First-principles data

At the r2SCAN on r2SCAN+rVV10 geometries level, a surface Mo atom (bonded to O and 10 Mo, and to O and C of the adsorbate; 1.1 Å below the adsorbate-free surface's top heavy atom) beside reacted tricarbonyl(1,3-cyclohexadiene)ruthenium (split into C8H8O2Ru (on Mo and O) and CO (on Mo)) on Mo(110), with half a layer of O in threefold hollows (2×1) (coverage 0.89 per nm²) (remark: other products may be lower) shows an atoms-in-molecules (AIM) charge on Mo in the ground state of 0.58 e and a QTAIM charge of Mo in the presence of the core hole, including the hole's charge of 0.14 e.
According to r2SCAN on r2SCAN+rVV10 geometries, a Mo atom (in Cl4MoO; bonded to O and 4 Cl, and to O of the surface) of reacted MoOCl4 (inserted into a surface Si-O bond) on dehydrated a-SiO2 surface carrying free OH groups (1.4 per nm²) alongside strained, exposed Si atoms (areal coverage of 0.69 per square nanometer) (remark: one small patch, and a learned potential made the glass; the surface is metastable, as it has a lower form; other products may be lower) has an atoms-in-molecules (AIM) charge on Mo in the ground state of 2.53 e.